Calculations on monoclinic Mn4OF8 (space group Cc) with r2SCAN+U shifted to the HSE06 gap yield a direct absorption edge (α = 1 μm⁻¹) of 2.83 eV, a theoretical optical absorption onset relative to E_g of 0.00 eV, a direct absorption edge (α = 10 μm⁻¹) of 2.84 eV, a direct contribution to the absorption coefficient at 589 nm of 0.00 per μm and an ideal solar conversion efficiency of a 0.5 micron thick PV cell without phonon-assisted absorption of 6.7 %.